compound; system; theory; remark; infrared intensity (per cell, field normal to the surface) [km/mol]
Si(110) covered with hydrogen except at the reacting site; band of the bend of H bonded to two Si (one mode per cell) at the reacting site after the step SiH3* → SiH* + H2(g) (at two bonded surface atoms (Si-SiH3 and Si-H)), 1.3 nm² surface cell; PBEsol; "not checked against measurements; the product may have lower forms"; 1.6
Q³ α-cristobalite SiO2(101) surface (4.9 SiOH nm⁻²); band of the Si-O stretch of OH bonded to Hf and Si (one mode per cell) at the reacting site after the step O-HfBr3* + H → O-HfBr2* + HBr (earlier: HfBr4 binds at O-H and loses Br as HBr), 1.6 nm² surface cell; rev-vdW-DF2; "not checked against measurements; the product may have lower forms; less sure, as it couples to atoms that were held"; 38
(-111) facet of monoclinic HfO2 hydroxylated to 2.3 terminal and 2.3 bridging OH sites per nm²; band of the Mo-O stretch of O bonded to Mo (one mode per cell) at the reacting site after the step O-H* + O-MoO2Cl* → (O)2MoO2* + HCl (earlier: MoO2Cl2 binds at O-H and loses Cl as HCl), 1.3 nm² surface cell; PBEsol; "not checked against measurements; other bonds also changed, which the equation doesn't show; the product may have lower forms"; 130
clean β-Si3N4(0001) surface; "band of the N-C stretch of CH2 bonded to C and N (the 4th highest in wavenumber of 4 such; one mode per cell) at the reacting site after the step Hf(NEtMe)4 → Hf(NEtMe)3* + NEtMe*, 1.5 nm² surface cell"; r2SCAN+rVV10; "not checked against measurements; the product may have lower forms"; 3.4
Ru(0001), with a quarter layer of O in hcp hollows (2×2); band of the symmetric C-H stretch of CH3 bonded to N (6 modes per cell) at the reacting site after the step Hf(NMe2)4 → Hf(NMe2)3* + NMe2*, 1.0 nm² surface cell; PBEsol; "not checked against measurements; the product may have lower forms"; 110
clean Mo(110) surface; "band of the Mo-O stretch of O bonded to C and three Mo (the higher in wavenumber of 2 such; one mode per cell) at the reacting site before the step OMe* + H* → MeOH (earlier: MeOH dissociates at a bond to H), 1.1 nm² surface cell"; r2SCAN+rVV10; not checked against measurements; 0.0
amorphous InGaZnO4 slab bearing 6.9 OH per square nanometer of surface; "band of the antisymmetric C-H stretch of CH3 bonded to C (mixed with the antisymmetric C-H stretch of CH2 bonded to C and Zn; 3 modes per cell) at the reacting site after the step O-H* + ZnEt2 → O-ZnEt* + C2H6, 1.2 nm² surface cell"; rev-vdW-DF2; "not checked against measurements; one small patch, and a learned potential made the glass; the product may have lower forms"; 27